Simulation summary

crystal  system  functional  remark  result
amorphous-phase InGaZnO4  Zn atom (bonded to 5 O at 1.93 to 2.25 Å), defect-free, quenched sample 3  r2SCAN  such values missed their lab check; a learned potential made the glass  quadrupole coupling C_Q of ⁶⁷Zn -31.2 MHz; field-gradient asymmetry η 0.36
cyclo[C(CH2CH3)CH2CH2CH2CH] adsorbed on RuSi(110) (CsCl structure) with mixed Ru/Si termination  -  r2SCAN+rVV10//rev-vdW-DF2  the same calculation in rev-vdW-DF2 missed its lab check on binding energies  harmonic free energy of adsorption at 10 Pa (200 °C) 0.35 eV; harmonic free energy of adsorption at 10 Pa (300 °C) 0.63 eV; harmonic free energy of adsorption at 10 Pa (400 °C) 0.91 eV
OH-terminated amorphous Al2O3 (7.2 OH nm⁻²)  reaction [CH3O3S]* + MoO2Cl2 → Cl* + [CH3O3S]MoO2Cl at a full inhibitor layer of methanesulfonic acid (bound by MeSO3H + OH* → CH3SO3* + H2O; 3.6 per nm²), 1.11 nm² cell, gas at 10 Pa  transition-state theory on rev-vdW-DF2//r2SCAN+rVV10  not checked against measurements; from a constrained structure, not a true saddle; one patch of a glass that a learned potential made; the slab has a lower form; the true top may be higher; with estimated vibrations  log10 of the net rate per site in s⁻¹, ignoring competing reactions (250 °C) -3.8; log10 of the net rate per site in s⁻¹, ignoring competing reactions (400 °C) -2.9; log10 of the net rate per site in s⁻¹, ignoring competing reactions (550 °C) -2.3
rearranged configuration of a-Si3N4 with surface NH2 and NH after F-for-NH2 substitution at 0.9 nm⁻²  reaction NH2(surface) + HF(g) → F(surface) + NH3(g), 1.16 nm² cell  rev-vdW-DF2//r2SCAN+rVV10  not checked against measurements; its edge-sharing tetrahedra may be unusually reactive; one patch of a glass that a learned potential made  mean reaction energy (from zero up to this coverage) -1.02 eV
otherwise saturated H/Si(110) surface  reaction SiH2Br2(g) → SiH2Br* + Br* (dissociative adsorption) at two bonded surface atoms (bare Si and bare Si), 1.25 nm² cell  HSE06-D3(BJ)//r2SCAN+rVV10  its k-points omit Γ, so the gap may be too wide  computed gap of the thin slab with its surface states (before the step) 1.40 eV; highest occupied level of the slab (before the step, relative to vacuum) -5.35 eV; lowest unoccupied level of the slab (before the step, relative to vacuum) -3.95 eV; computed gap of the thin slab with its surface states (at the transition state) 2.06 eV; computed gap of the thin slab with its surface states (with the products adsorbed) 2.49 eV
single Ag atom on freestanding 1H-MoS2 monolayer with an S divacancy formed by removing the top and bottom S atoms of one column  at the transition state for passing through  r2SCAN+rVV10  -  distance from the sheet's mid-plane 0.00 Å; Bader charge of Ag -0.29 e; Hirshfeld moment of Ag 0.09 μB; net spin moment 1 μB; shortest Ag-Mo distance 2.50 Å; deformation energy of the sheet 4.77 eV
OH-terminated amorphous HfO2 (6.7 OH nm⁻²)  reaction C3H7Cl2OSi* + H2O → C3H8Cl2OSi + OH* at a full inhibitor layer of trichloro(propyl)silane (bound by Si(nPr)Cl3 + H* → SiC3H7Cl2* + HCl; 2.5 per nm²), 1.19 nm² cell, gas at 10 Pa  transition-state theory on optB88-vdW//r2SCAN+rVV10  r2SCAN+rVV10 missed its lab check on layers' densities and losses; one patch of a glass that a learned potential made  Arrhenius activation energy of the reaction from the adsorbed state (250 °C) 0.87 eV; log10 of the rate constant of the reaction from the adsorbed state in s⁻¹ (250 °C) 3.3; log10 of the reverse rate constant in s⁻¹ (250 °C) 10.8; Arrhenius activation energy of desorption of the gaseous product (250 °C) 0.89 eV; log10 of the rate constant of desorption of the gaseous product in s⁻¹ (250 °C) 10.1; log10 of the reaction probability per collision (250 °C) -7.7
silicon (amorphous, hydrogenated, 10 at.% H, cell formula H12Si108)  reaction Si-Si + H2 → Si-H + H-Si of one molecule with one Si-Si bond, at one 2.34 Å bond picked for a low transition state, with the attacked Si bonded to 4 Si, and the leaving Si to 4 Si at angles of 93°, 104° and 139° to the bond, at the transition state  r2SCAN+rVV10  a learned potential made the glass; other bonds change too; the highest of 3 saddles  distance from the attacked Si to the leaving Si 2.35 Å; distance from the attacked Si to the molecule's attacking H 2.61 Å; distance from the molecule's attacking H to the transferred H 0.95 Å; distance from the leaving Si to the transferred H 2.53 Å